DFT results

According to r²SCAN, P trapped at a vacancy of C in TiC [Fm-3m] (P next to 6 Ti) has a q_Bader(P) of -1.26 e and a QTAIM atomic basin volume of P of 16.3 Å3.